{"compound": "wurtzite ZnO", "space_group": "P63mc", "system": "Ru on Zn's site, net spin 0 μB at charge +2 and 1 μB at charge +1, in a metastable form at charge +1", "method": "DD-r²SCAN", "remark": "a lower electronic state was found; such values missed their lab check", "structural relaxation energy of the q = +2 state from the atomic positions of the q = +1 state [eV]": 1.23, "mean number of phonons emitted (Huang–Rhys factor) on relaxing in charge state +2 from the charge +1 geometry": 27, "effective phonon energy ħΩ in charge state +2, along the +2/+1 configuration coordinate [meV]": 42, "structural relaxation energy of the q = +1 state from the atomic positions of the q = +2 state [eV]": 1.25, "mean number of phonons emitted (Huang–Rhys factor) on relaxing in charge state +1 from the charge +2 geometry": 30, "effective phonon energy ħΩ in charge state +1, along the +2/+1 configuration coordinate [meV]": 38}
{"compound": "wurtzite AlN", "space_group": "P63mc, #186", "system": "pair made of Al-site Ga and a vacant N site, spin magnetic moments of 0 and 1 μB in charge states +1 and 0, respectively", "method": "DD-r²SCAN", "remark": "such values missed their lab check", "structural relaxation energy of the q = +1 state from the atomic positions of the q = 0 state [eV]": 0.90, "mean number of phonons emitted (Huang–Rhys factor) on relaxing in charge state +1 from the charge 0 geometry": 20, "effective phonon energy ħΩ in charge state +1, along the +1/0 configuration coordinate [meV]": 39, "structural relaxation energy of the q = 0 state from the atomic positions of the q = +1 state [eV]": 0.90, "mean number of phonons emitted (Huang–Rhys factor) on relaxing in charge state 0 from the charge +1 geometry": 19, "effective phonon energy ħΩ in charge state 0, along the +1/0 configuration coordinate [meV]": 41}
{"compound": "monoclinic HfO2", "space_group": "P21/c, #14", "system": "pair made of Hf-site Ca and F at an interstitial site, spin magnetic moments of 0 and 1 μB in charge states -1 and -2, respectively", "method": "DD-r²SCAN", "remark": "the same atoms are lower as another defect; a lower electronic state was found; it has rearranged away from the named sites; one charge is never the lowest (negative U); such values missed their lab check", "structural relaxation energy of the q = -1 state from the atomic positions of the q = -2 state [eV]": 2.91, "mean number of phonons emitted (Huang–Rhys factor) on relaxing in charge state -1 from the charge -2 geometry": 52, "effective phonon energy ħΩ in charge state -1, along the -1/-2 configuration coordinate [meV]": 54, "effective phonon energy ħΩ in charge state -2, along the -1/-2 configuration coordinate [meV]": 34}
{"compound": "alpha-quartz SiO2", "space_group": "P3221", "system": "vacancy of Si next to interstitial H, net spin 0 μB at charge -1 and 1 μB at charge -2", "method": "HSE06", "remark": "a lower electronic state was found; one charge is never the lowest (negative U); such values missed their lab check", "structural relaxation energy of the q = -1 state from the atomic positions of the q = -2 state [eV]": 3.05}
{"compound": "beta-Ga2O3", "space_group": "C2/m", "system": "N on O's site next to a vacancy of O, on the O site with 4 Ga neighbours at a mean 2.01 Å and the O site with 3 Ga neighbours at a mean 1.87 Å, net spin 1 μB at charge 0 and 0 μB at charge -1, in a metastable form at charge 0", "method": "HSE06", "remark": "one charge is never the lowest (negative U); such values missed their lab check", "structural relaxation energy of the q = 0 state from the atomic positions of the q = -1 state [eV]": 1.21, "mean number of phonons emitted (Huang–Rhys factor) on relaxing in charge state 0 from the charge -1 geometry": 40, "effective phonon energy ħΩ in charge state 0, along the 0/-1 configuration coordinate [meV]": 25, "structural relaxation energy of the q = -1 state from the atomic positions of the q = 0 state [eV]": 1.39, "mean number of phonons emitted (Huang–Rhys factor) on relaxing in charge state -1 from the charge 0 geometry": 38, "effective phonon energy ħΩ in charge state -1, along the 0/-1 configuration coordinate [meV]": 32}
{"compound": "ordered Hf0.5Zr0.5O2", "space_group": "Pc, #7", "system": "pair made of Hf-site Ta and H at an interstitial site, μ_tot(q = +1) = 1 μB, μ_tot(q = 0) = 0 μB, q = +1 in a metastable atomic configuration", "method": "DD-r²SCAN", "remark": "one charge is never the lowest (negative U); a lower electronic state was found; such values missed their lab check", "structural relaxation energy of the q = +1 state from the atomic positions of the q = 0 state [eV]": 2.50, "structural relaxation energy of the q = 0 state from the atomic positions of the q = +1 state [eV]": 3.17}
{"compound": "bixbyite In2O3", "space_group": "Ia-3, #206", "system": "pair made of In-site Ga and a vacant In site, In sites with 6 O ligands, mean bond length 2.19 Å, and 6 O ligands, mean bond length 2.19 Å, net spin moment 2 μB when the charge is +1 and 1 μB when it is 0", "method": "r²SCAN", "remark": "the same atoms are lower as another defect; such values missed their lab check", "structural relaxation energy of the q = +1 state from the atomic positions of the q = 0 state [eV]": 0.38, "mean number of phonons emitted (Huang–Rhys factor) on relaxing in charge state +1 from the charge 0 geometry": 8.5, "effective phonon energy ħΩ in charge state +1, along the +1/0 configuration coordinate [meV]": 30, "structural relaxation energy of the q = 0 state from the atomic positions of the q = +1 state [eV]": 0.44, "mean number of phonons emitted (Huang–Rhys factor) on relaxing in charge state 0 from the charge +1 geometry": 9.6, "effective phonon energy ħΩ in charge state 0, along the +1/0 configuration coordinate [meV]": 34}
{"compound": "cubic C", "space_group": "Fd-3m, #227", "system": "substitutional Ir dopant, spin magnetic moments of 1 and 0 μB in charge states 0 and -1, respectively", "method": "HISS", "remark": "such values missed their lab check", "structural relaxation energy of the q = 0 state from the atomic positions of the q = -1 state [eV]": 0.24, "mean number of phonons emitted (Huang–Rhys factor) on relaxing in charge state 0 from the charge -1 geometry": 9.2, "effective phonon energy ħΩ in charge state 0, along the 0/-1 configuration coordinate [meV]": 26, "structural relaxation energy of the q = -1 state from the atomic positions of the q = 0 state [eV]": 0.28, "mean number of phonons emitted (Huang–Rhys factor) on relaxing in charge state -1 from the charge 0 geometry": 9.8, "effective phonon energy ħΩ in charge state -1, along the 0/-1 configuration coordinate [meV]": 29}
{"compound": "Ge-I", "system": "pair made of a substitutional As dopant and a substitutional Bi dopant, spin magnetic moments of 1 and 0 μB in charge states +1 and 0, respectively", "method": "r²SCAN", "remark": "one charge is never the lowest (negative U); it has rearranged away from the named sites; from an extrapolated curve; such values missed their lab check", "structural relaxation energy of the q = +1 state from the atomic positions of the q = 0 state [eV]": 0.57, "structural relaxation energy of the q = 0 state from the atomic positions of the q = +1 state [eV]": 0.61}
{"compound": "diamond cubic Si", "system": "pair made of a substitutional Se dopant and Cl at an interstitial site, spin magnetic moments of 0 and 1 μB in charge states +1 and 0, respectively", "method": "r²SCAN", "remark": "it has rearranged away from the named sites; depends on the cell's size; such values missed their lab check", "structural relaxation energy of the q = +1 state from the atomic positions of the q = 0 state [eV]": 0.01, "mean number of phonons emitted (Huang–Rhys factor) on relaxing in charge state +1 from the charge 0 geometry": 0.51, "effective phonon energy ħΩ in charge state +1, along the +1/0 configuration coordinate [meV]": 28, "structural relaxation energy of the q = 0 state from the atomic positions of the q = +1 state [eV]": 0.01, "mean number of phonons emitted (Huang–Rhys factor) on relaxing in charge state 0 from the charge +1 geometry": 0.48, "effective phonon energy ħΩ in charge state 0, along the +1/0 configuration coordinate [meV]": 26}
{"compound": "HfSiO4", "space_group": "I41/amd", "system": "Ni on Hf's site, net spin 3 μB at charge -1 and 2 μB at charge -2", "method": "r²SCAN", "remark": "such values missed their lab check", "structural relaxation energy of the q = -1 state from the atomic positions of the q = -2 state [eV]": 0.80, "mean number of phonons emitted (Huang–Rhys factor) on relaxing in charge state -1 from the charge -2 geometry": 20, "effective phonon energy ħΩ in charge state -1, along the -1/-2 configuration coordinate [meV]": 30, "structural relaxation energy of the q = -2 state from the atomic positions of the q = -1 state [eV]": 0.97, "mean number of phonons emitted (Huang–Rhys factor) on relaxing in charge state -2 from the charge -1 geometry": 25, "effective phonon energy ħΩ in charge state -2, along the -1/-2 configuration coordinate [meV]": 31}
{"compound": "β-SiC", "system": "Si-site Mg, spin magnetic moments of 3 and 2 μB in charge states +1 and 0, respectively", "method": "r²SCAN", "remark": "such values missed their lab check", "structural relaxation energy of the q = +1 state from the atomic positions of the q = 0 state [eV]": 0.23, "mean number of phonons emitted (Huang–Rhys factor) on relaxing in charge state +1 from the charge 0 geometry": 3.3, "effective phonon energy ħΩ in charge state +1, along the +1/0 configuration coordinate [meV]": 56, "structural relaxation energy of the q = 0 state from the atomic positions of the q = +1 state [eV]": 0.19, "mean number of phonons emitted (Huang–Rhys factor) on relaxing in charge state 0 from the charge +1 geometry": 2.5, "effective phonon energy ħΩ in charge state 0, along the +1/0 configuration coordinate [meV]": 62}